Calculated properties

Within PBEsol, the band of the torsion of OH bonded to Hf (3 modes per cell) on hydroxylated (-111) face of monoclinic-phase HfO2 with singly coordinated OH at 2.3 nm⁻², bridging OH at 2.3 nm⁻² and molecular H2O at 2.3 nm⁻² (1.3 nm² per periodic cell) (remark: not checked against measurements) is found to have an IR intensity per cell with the field normal to the surface of 0.4 km/mol. Within r2SCAN+rVV10, the band of the bend of OH bonded to two Al (mixed with the symmetric N-C stretch of CH3 bonded to N; rock of CH3 bonded to N; the higher in wavenumber of 2 such; 2 modes per cell) at the reacting site after the step O-H* + SiMe2(NMe2)2 → O-SiMe2(NMe2)* + HNMe2 on hydroxylated alpha-Al2O3 (0001) carrying 15.3 × 10¹⁴ bridging OH/cm² (1.4 nm² per periodic cell) (remark: not checked against measurements; the product may have lower forms) is found to have an IR intensity per cell with the field normal to the surface of 21 km/mol. Within rev-vdW-DF2, the band of the torsion of OH bonded to Si (one mode per cell) at the reacting site before the step O-H* + SiMe3(NMe2) → O-SiMe2(NMe2)* + CH4 on a-SiO2 surface at a coverage of 4.1 OH/nm² (1.5 nm² per periodic cell) (remark: not checked against measurements; one small patch, and a learned potential made the glass; less sure, as it couples to atoms that were held) is found to have an IR intensity per cell with the field normal to the surface of 18 km/mol. The band of the Si-Cl stretch of Cl bonded to Si (mixed with the motion of the slab's own bonds; one mode per cell) on Si(111), with one Cl on each top Si atom (1.2 nm² cell) was studied in PBEsol (remark: not checked against measurements; rough, from few k-points), where its IR intensity per cell summed over both in-plane directions equals 0.0 km/mol. Within r2SCAN+rVV10, the band of the C-H stretch of CH3 bonded to N (mixed with the antisymmetric C-H stretch of CH3 bonded to N; the 2nd highest in wavenumber of 3 such; 3 modes per cell) at the reacting site after the step N-H* + Hf(NMe2)4 → N-Hf(NMe2)3* + HNMe2 on β-Si3N4(0001) with 6.0 NH2 and 6.0 NH per nm² (1.5 nm² cell) (remark: not checked against measurements; the product may have lower forms) is found to have an IR intensity per cell with the field normal to the surface of 180 km/mol. Within PBEsol, the band of the free O-H stretch of hydrogen-bonded OH2 bonded to Zr (3 modes per cell) on hydroxylated (-111) face of monoclinic-phase ZrO2 with singly coordinated OH at 2.3 nm⁻², bridging OH at 2.3 nm⁻² and molecular H2O at 2.3 nm⁻² (1.3 nm² per periodic cell) (remark: not checked against measurements) is found to have an IR intensity per cell with the field normal to the surface of 1.0 km/mol. Within PBEsol, the band of the rock of CH3 bonded to N (the highest in wavenumber of 3 such; one mode per cell) at the reacting site after the step Ge-H* + SiMe3(NMe2) → Ge-NMe2* + SiHMe3 on Ge(100)-(2×1), with one H on each dimer atom (1.3 nm² cell) (remark: not checked against measurements; the product may have lower forms) is found to have an IR intensity per cell with the field normal to the surface of 1.1 km/mol. The band of the O-H stretch of OH bonded to three Mg (4 modes per cell) at the reacting site before the step O-H* + SiMe3(NMe2) → O-SiMe3* + HNMe2 on hydroxylated MgO(111), with 13.1 bridging OH per nm² (0.9 nm² per periodic cell) was studied in PBEsol (remark: not checked against measurements; rough, from few k-points), where its IR intensity per cell summed over both in-plane directions equals 0.0 km/mol. The band of the rock of CH3 bonded to Si (the lower in wavenumber of 2 such; 2 modes per cell) at the reacting site after the step C-H* + SiMe3(NMe2) → C-SiMe3* + HNMe2 on diamond (111) slab with every top-layer C capped by a single H (0.9 nm² per periodic cell) was studied in PBEsol (remark: not checked against measurements; the product may have lower forms), where its IR intensity per cell with the field normal to the surface equals 0.0 km/mol.